DFT results

FeNiSi₂Zr (100) surface (I4̄m2), film 5.6 angstroms in thickness / MACE-MPA-0 (machine-learned potential) / surface energy γ: 2.18 J/m^2
BW₂ (101) surface (I4/mcm), film 5.4 angstroms in thickness / SevenNet-0 (machine-learned potential) / surface energy γ: 3.50 J/m^2
BBaF₅ (100) surface (Pmn2₁), film 9.9 angstroms in thickness / PBEsol+D3 (remark: doubtful: it includes the strain energy of another functional's geometry) / surface energy γ: 0.50 J/m^2
Se₄Ti₅ (101) surface (I4/m), film 9.7 angstroms in thickness / DFT (LDA) (remark: doubtful: it includes the strain energy of another functional's geometry) / surface energy γ: 1.68 J/m^2
Mn2Co4Ga2C (I4/mmm), (101) surface, 16.8 Å film / DFT-PBEsol / surface energy γ: 2.23 J/m^2
ordered Sn₀.₅Si₂Ge₁.₅C (100) surface (Imm2), film 3.5 angstroms in thickness / DFT-HSE06 (remark: doubtful: it includes the strain energy of another functional's geometry) / surface energy γ: 0.78 J/m^2
Ga₃PdSr₂ (112̄0) surface (P6̄m2), film 8.7 angstroms in thickness / DFT-HSE06 (remark: doubtful: it includes the strain energy of another functional's geometry) / surface energy γ: 0.89 J/m^2
BaAuNiSn2 (P4/nmm), (100) surface, 7.0 Å film / r²SCAN+rVV10 / surface energy γ: 0.93 J/m^2
CuSbTe (Pnma), (110) surface, 8.2 Å film / DFT-PBEsol / surface energy γ: 0.47 J/m^2
O₂Zr (010) surface (C2/m), film 16.3 angstroms in thickness / vdW-DF3-opt1 (remark: doubtful: it includes the strain energy of another functional's geometry) / surface energy γ: 1.51 J/m^2; vs experiment: O2Zr (amorphous): mean surface energy 0.7 J/m² (surface enthalpy, derived from calorimetric data)
Ni5Ga2Sb (I4/mmm), (100) surface, 7.5 Å film / r²SCAN+rVV10 / surface energy γ: 1.84 J/m^2
ClFRb (110) surface (I4/mmm), film 8.4 angstroms in thickness / DFT-PBEsol / surface energy γ: 0.12 J/m^2